{"formula": "bare (0001)-oriented cobalt surface", "case": "ordered monolayer of the alcohol C18H38O (R-OH → RO* + ½ H2, R = octadecyl), Γ = 4.76 molecules nm⁻², 1/cell", "xc": "optB88-vdW on rev-vdW-DF2 geometries", "remark": "not checked against measurements; uncertain by about 0.2 μB", "FM slab spin moment difference, coated minus uncoated [μB per molecule]": 0.1}
{"formula": "bare (111)-oriented nickel surface", "case": "ordered monolayer of the amine C18H39N (R-NH2 → RNH2*, R = octadecyl), Γ = 5.5 molecules nm⁻², 2/cell", "xc": "r²SCAN+rVV10 on rev-vdW-DF2 geometries", "remark": "not checked against measurements; uncertain by about 0.2 μB", "FM slab spin moment difference, coated minus uncoated [μB per molecule]": -0.4}